{"formula": "amorphous In-Ga oxide (In:Ga = 1:1)", "case": "O atom (bonded to 4 In at 2.12 to 2.37 Å), defect-free, quenched sample 8", "xc": "HSE06 on r²SCAN geometries", "remark": "such values missed their lab check; a learned potential made the glass", "¹⁷O quadrupolar coupling constant C_Q [MHz]": 2.74}
{"formula": "boron interstitial in amorphous Ru50Zr50", "case": "starting positions at the largest voids, after relaxation, mean over sites", "xc": "RPBE on r²SCAN geometries", "remark": "the same calculation in r2SCAN missed its lab check; a learned potential made the glass; single hops understate the barrier to diffusion", "activation energy of the lowest-barrier elementary jump [eV]": 0.68}
{"formula": "(111)-oriented aluminum nitride surface", "sg": "F-43m, #216", "case": "relaxed 1×1 slab with Al and N terminations, thickness 20.2 Å, interlayer spacing at the cut 1.89 Å, outermost Al of the Al-terminated surface", "xc": "DFT (r2SCAN)", "remark": "may depend on the slab's thickness", "atomic displacement along the outward surface normal from the bulk-truncated position [angstrom]": 0.00, "magnitude of the lateral shift from the unrelaxed bulk position [angstrom]": 1.78, "Bader effective charge Q [e]": 1.99, "minimum Al-N distance [angstrom]": 1.888, "local magnetic moment [Bohr magnetons]": 0.02}
{"formula": "SiO2(101) (α-cristobalite, 4.9 single silanols/nm²)", "case": "band of the antisymmetric deformation of CH3 bonded to O (6 modes per cell) at the reacting site after the step Hf-O-H* + Ti(OMe)4 → Hf-O-Ti(OMe)3* + MeOH (earlier: HfCl4 binds at O-H and loses Cl as HCl, then H2O replaces the grafted group's Cl with OH, releasing HCl (three times)), cell area 1.6 nm²", "xc": "DFT-PBEsol", "remark": "such values missed their lab check in r2SCAN+rVV10; the product may have lower forms", "intensity-weighted harmonic frequency ΣI_iω_i/ΣI_i [cm-1]": 1415}
{"formula": "aqueous scission of the titanium–oxygen bond in Ti(OH)2F-OTi(OH)3 (a molecular model for TiO2) by HF in the presence of H3O⁺", "case": "pathway with the new ligand coordinating to the metal first, 3 additional explicit waters, preformed etchant complex at 1 mol/L", "xc": "ωB97M-V/C-PCM//B3LYP-D4", "remark": "this method missed its lab check; the metal has fewer neighbors than in many solids, so may react far more easily than its film; the metal may hold too few waters; ωB97M-V's barriers on metals are below measured ones; forms with a further bridge, which can be much lower, were left out", "common logarithm of the transition-state theory (TST) rate per bond per second with 1 molar pre-associated etchant at 25 °C": -0.3}
{"formula": "the aqueous conversion of [Hf(C7H4O3)(H2O)6]²⁺ (square antiprismatic, singlet, ligand bound by 1 carboxyl O and 1 phenolic O) to [Hf(C7H5O3)(OH)(H2O)4]²⁺ (pentagonal bipyramidal, singlet, ligand bound by 1 carboxyl O and 1 phenolic O, protonated at carboxyl O)", "case": "balanced by liquid water; ligand, in any protonation state: salicylate", "xc": "LC-ωPBE-D3(BJ)/SMD//B3LYP-D4 with no outer waters", "remark": "not checked against measurements", "ΔG°(25 °C) [kJ/mol]": -9.9}
{"formula": "bare GaN(10-10)", "case": "etch step CF3I(g) → CF3 (on 1 Ga) + I (on 1 Ga), where the CF3 is held only through its F, with no bond from its C to the surface (CF3I breaking its C-I bond), 0.99 nm² cell", "xc": "r²SCAN+rVV10", "remark": "not checked against measurements", "E_ads = E(surface + reactant) − E(surface) − E(reactant) [eV]": -1.00}
{"formula": "W_Ga with added H near the a-Al2O3/a-InGa3Zn2O8 interface", "case": "0.6 Å from interface 1 on the amorphous InGa3Zn2O8 side", "xc": "hybrid DFT (HSE06)", "remark": "one site in one model; includes a wider rearrangement of the stack; an unsure charge correction; the passivant doesn't stay bonded at the defect; its depth differs with its charge; not checked against measurements", "hydrogen binding energy with respect to interstitial H 5.5 Å into amorphous InGa3Zn2O8 (positive = bound), Fermi level at the valence-band maximum of amorphous InGa3Zn2O8 [eV]": -0.09, "E_b (positive if bound) vs. interstitial H 5.5 Å into amorphous InGa3Zn2O8, E_F at mid-gap of amorphous InGa3Zn2O8 [eV]": -0.09, "binding energy (positive if bound) relative to interstitial H 5.5 Å into the amorphous InGa3Zn2O8, Fermi level at the CBM of amorphous InGa3Zn2O8 [eV]": -0.09}
{"formula": "AlH(dmap) adsorbed on Al/Cu-terminated η2-CuAl(001) (axes b < c < a)", "case": "dmap: 1-dimethylamino-2-propoxide", "xc": "rev-vdW-DF2", "shortest bond between an Al atom of the adsorbate and an Al atom of the surface [angstrom]": 2.54, "d(Al_ads–Cu_surf), shortest [angstrom]": 2.71, "d(O_ads–Al_surf), shortest [angstrom]": 1.88, "d(H_ads–Al_surf), shortest [angstrom]": 1.73, "maximum C-C bond length within the adsorbate [angstrom]": 1.53, "aluminum–oxygen bond length in the adsorbate [angstrom]": 1.91}
{"formula": "a-InGaZnO4 at a low density of 5.53 g/cm³", "case": "In atom (neighbours O at 2.07, 2.09, 2.14 and 2.27 Å; H at 1.98 Å; nearest metal Zn at 3.17 Å; 1.98 Å from the defect) at an O vacancy with one H 2.6 Å away (charge -1; as H on metal; the missing O was bonded to 2 In and 1 Zn; the metals nearest to the vacant site are In at 1.5 Å, In at 1.9 Å, Zn at 3.3 Å, Zn at 3.4 Å and Zn at 3.5 Å)", "xc": "DFT (r2SCAN)", "remark": "such values missed their lab check, which had only other elements; a learned potential made the glass; the structure isn't a minimum in HSE06; metals trap two of the electrons, and in HSE06 such forms are almost never as stable as charge +1", "¹¹⁵In NMR quadrupolar coupling parameter C_Q [MHz]": -248, "η (EFG)": 0.41}
{"formula": "BCl3 on bare t-W2N(001) (β-Mo2N structure type)", "case": "adsorbed without dissociation, 0.68/nm²", "xc": "rev-vdW-DF2", "remark": "the same calculation in r2SCAN+rVV10 missed its lab check; the surface is metastable, as it has a lower form", "adsorption energy E_ads (negative = exothermic) [eV]": -2.57}
{"formula": "adsorbate-free W (110) facet", "case": "Cu atom (in C5H7CuO2; bonded to 2 O, and to 2 W of the surface) of the adsorbed product of the step Cu(acac)2 → Cu(acac)* + acac*, θ = 0.88 nm⁻²", "xc": "RPBE ΔSCF on r²SCAN+rVV10 geometries", "remark": "its lab check passed, but had no case like this; its calibration, in a metal, may not carry over; the product may have lower forms; less sure for a transition metal in a compound", "Cu 2p3/2 core-level binding energy (CLBE, Fermi-level reference, aligned to one measured peak) [eV]": 932.48}